Calculated properties

Compound  Space group  Case  Method  Remark  Result
vacant N site near the boundary between Al$_2$O$_3$ and Al$_{0.25}$Ga$_{0.75}$N(0001)  -  1.5 Å into the Al0.25Ga0.75N from interface 1, the Ga face, (0001), of Al0.25Ga0.75N against Al2O3, total charge +1, reaction: the N vacancy + H2 → 2 H on its cations  HSE06 + transition-state theory with a kT/h prefactor  one path at one site in one model; the H2 is bound to the site; not checked against measurements  log10 of the zero-point-corrected reverse rate per second (at 125 °C) -9.5; log10 of the zero-point-corrected reverse rate per second (at 400 °C) -0.1
gas-phase dissociative electron attachment e⁻ + Cu(OEt) → Cu⁻ + OEt  -  -  r²SCAN-D4//ωB97X-D3(BJ)  not checked against measurements; a structure keeps a stray imaginary mode  thermochemical threshold energy at 0 K 1.24 eV
gaseous HfMeCl3  -  -  PBE0-D3(BJ)  -  dipole moment 1.14 D; HOMO energy -8.65 eV; computed HOMO-LUMO gap 6.94 eV; zero-point energy 99.2 kJ/mol; standard entropy at 298 K 393 J/(mol K); harmonic wavenumber of the strongest infrared band 385 cm-1
polar Pca2₁ HfO$_2$ containing Sr on 3.12% of cation sites together with compensating O-site vacancies on 1.56% of O sites  -  (001) layer biaxially strained by -1%, one Hf$_{31}$SrO$_{63}$ quasirandom cell, no configurational averaging  r²SCAN+rVV10  -  mean Bader charge of Sr 1.58 e; mean Bader charge of Hf 2.72 e; mean Bader charge of O -1.36 e
amorphous indium gallium zinc oxide with an atomic ratio of In:Ga:Zn = 1:1:4  -  O atom (neighbours Ga at 1.84 Å (which has 3 O), Zn at 1.96 Å (4 O), Zn at 1.97 Å (4 O), Zn at 2.16 Å (4 O); 2.79 Å from the defect) at an O vacancy (charge +1; the missing O was bonded to 2 Ga and 2 Zn; nearest metals Ga at 1.8 Å, Ga at 1.9 Å, Zn at 2.5 Å, Zn at 2.7 Å and Zn at 3.3 Å)  LAK on r²SCAN geometries  not checked against measurements; a learned potential made the glass; it may ionize in a larger cell; this form is never the stable one in HSE06  isotropic ¹⁷O hyperfine coupling -55.5 MHz; principal ¹⁷O hyperfine value (smallest in size) -45.6 MHz; principal ¹⁷O hyperfine value (middle in size) -45.7 MHz; principal ¹⁷O hyperfine value (largest in size) -75.3 MHz
unsupported (-111) nanosheet comprising 5 cationic layers of m-HfO$_2$ (P21/c)  -  adsorbate-free (1 × 2) surface unit cell  one-shot HSE06 on r²SCAN+rVV10 orbitals and geometries  not checked against measurements  surface energy (mean of both faces) 1.1 J/m²; energy relative to the bulk monoclinic (P21/c) phase 306.5 meV per cation
asymmetric Σ3 (44-5)//(-2-27) tilt boundary about [1-10] in BCC Mo  -  -  RPBE  the same calculation in r2SCAN missed its lab check  grain boundary energy 0.832 J/m²
intermediate in the aqueous cleavage of the Si-C bond of Si(CH3)2(OH)-CH3 (a cluster model of a low-k organosilicate) by HF  -  3 further explicit waters, etchant at 1 mol/L, dissociative path; at this point: with the bond broken and nothing in its place  B3LYP-D4/C-PCM  -  Si-C distance (bond to the leaving group) 2.974 Å
one Au atom on suspended graphene with a C mono-vacancy under 6% tensile biaxial strain  -  -  r²SCAN+rVV10  not checked against measurements; leaving the opening costs more  barrier to pass through the sheet from where it lands 0.57 eV
wurtzite AlN  -  strontium on the aluminum site ($\mathrm{Sr_{Al}}$), q = -1  r²SCAN  -  distance from Sr to N (the 3 nearest N) 2.29 Å; stretching force constant between Sr and N (the 3 nearest N) 9.1 eV/Å²; distance from Sr to N (the 4th nearest N) 2.36 Å; stretching force constant between Sr and N (the 4th nearest N) 7.1 eV/Å²
fluorine substituting for oxygen in amorphous gallium zinc oxide with Ga:Zn = 5:1  -  O position with first-shell Ga at 1.90, 1.92 Å and Zn at 2.01, 2.12 Å in the undefected host, E$_F$ at the CB minimum, (1/2)F$_2$ and (1/2)O$_2$ as energy references  DD-PBE0  a learned potential made the glass; not checked against measurements; one site in one model  formation energy (charge +1) 0.68 eV; formation energy (charge -1) -0.10 eV
H-covered Si(100)-p(2×1) with all dimers doubly occupied (one H per dimer Si)  -  surface Si atom (bonded to H and 2 Si, and to C of the adsorbate; 0.1 Å above the adsorbate-free surface's top heavy atom; one of 2 alike) beside reacted NiCp2 (inserted into a surface Si-Si bond), surface coverage 0.85 nm⁻²  PBEsol ΔSCF on r²SCAN+rVV10 geometries  its lab check passed, but had no case like this; other products may be lower  core-level Si 2p3/2 binding energy (from the vacuum level of the adsorbate-free surface, calibrated to one measured line) 104.25 eV; core-level Si 2p3/2 binding-energy shift (relative to the substrate's own line) 0.26 eV
H-covered Co(0001) (1 ML, fcc sites)  -  reaction aniline → C6H6N* + H* (by C-H scission), 0.84 nm² surface unit cell  rev-vdW-DF2//r²SCAN+rVV10  not checked against measurements  reaction energy (from the separated reactants to the adsorbed products) 1.61 eV
Ni(CH$_2$CHCH$_2$)(CH$_2$CHCH)* fragmentation step giving Ni(CH$_2$CHCH$_2$)* + CH$_2$CHCH* on a NiSi(111) slab with an Ni/Si mixed termination  -  -  RPBE//rev-vdW-DF2  this method puts whole depositions too far uphill  reaction energy (each species adsorbed separately) -0.57 eV
splitting of chemisorbed CH$_3$N into adsorbed CH$_2$N and a hydrogen adatom on Al-terminated θ-CuAl$_2$(001)  -  -  harmonic transition-state theory on r²SCAN+rVV10//rev-vdW-DF2  the same calculation in rev-vdW-DF2 missed its lab check on barriers  log10 of the forward rate constant in s⁻¹ (200 °C) -1.0; log10 of the forward rate constant in s⁻¹ (300 °C) 1.4; log10 of the forward rate constant in s⁻¹ (400 °C) 3.1; log10 of the backward rate constant in s⁻¹ (300 °C, per site at unit coverages) 8.3
tetragonal Al$_3$Ti  I4/mmm  oxygen interstitial ($\mathrm{O_{i}}$), ground-state configuration, O adjacent to 3 Al and 2 Ti, O$_2$ gas as the O reservoir  r²SCAN  not checked against measurements  solution energy (without zero-point energy) -2.26 eV; solution energy (with zero-point energy) -2.24 eV